{"formula": "MnTiO4", "sg": "No. 14", "xc": "HSE", "lattice constant a [Å]": 5.339, "lattice constant b [Å]": 4.486, "lattice constant c [Å]": 5.324}
{"formula": "wurtzite AlN", "case": "germanium substitutional on nitrogen (Ge_{N}), site fraction 1/24", "xc": "r²SCAN", "lattice constant a [Å]": 3.139, "lattice constant c [Å]": 5.061, "mean distance from the doped site to its 4 nearest neighbours [Å]": 2.269, "change in volume per atom [%]": 3.806}
{"formula": "PdTa2S6", "sg": "No. 12", "case": "tellurium substitutional on sulfur (Te_{S}) (site 2 of 3), site fraction 1/18", "xc": "r²SCAN+D3(BJ)", "lattice constant a [Å]": 12.10, "lattice constant b [Å]": 3.296, "lattice constant c [Å]": 10.21, "mean distance from the doped site to its 3 nearest neighbours [Å]": 2.719, "change in volume per atom [%]": 3.771}
{"formula": "CdAl8Mn3Si", "sg": "No. 8", "case": "long dopant–dopant distance", "xc": "r²SCAN", "lattice constant a [Å]": 12.94, "lattice constant b [Å]": 7.626, "lattice constant c [Å]": 7.774, "shortest distance between the two Cd atoms [Å]": 4.308}
{"formula": "FePtNi6", "sg": "P-6m2", "xc": "GGA-PBEsol", "lattice constant a [Å]": 5.027, "lattice constant c [Å]": 4.089, "density [g/cm³]": 11.19, "mean distance to the nearest neighbour [Å]": 2.486, "mean distance from Ni to its 12 nearest neighbours [Å]": 2.508}
{"formula": "Cd2Zn2S3Se", "sg": "No. 25", "xc": "GGA-PBEsol", "lattice constant a [Å]": 3.992, "lattice constant b [Å]": 7.937, "lattice constant c [Å]": 5.720, "density [g/cm³]": 4.863, "mean distance to the nearest neighbour [Å]": 2.400, "mean distance from Cd to its 4 nearest neighbours [Å]": 2.538}
{"formula": "NiCoRu2", "sg": "No. 187", "xc": "r²SCAN", "lattice constant a [Å]": 2.627, "lattice constant c [Å]": 8.182}
{"formula": "AlGa3P2As2", "sg": "No. 35", "case": "tellurium substitutional on phosphorus (Te_{P}), site fraction 1/8", "xc": "r²SCAN", "lattice constant a [Å]": 7.995, "lattice constant b [Å]": 7.918, "lattice constant c [Å]": 5.583, "mean distance from the doped site to its 4 nearest neighbours [Å]": 2.692, "change in volume per atom [%]": 2.654}